{"compound": "Cl2 on clean InP(110)", "system": "non-dissociative adsorption, θ = 0.68 nm⁻²", "method": "r2SCAN+rVV10", "remark": "at best metastable, as a reacted form is lower in r2SCAN+rVV10", "shortest bond length between an Cl atom of the adsorbate and an In atom of the surface [Å]": 2.63, "largest change in chlorine-chlorine bond length on adsorption [Å]": 0.214}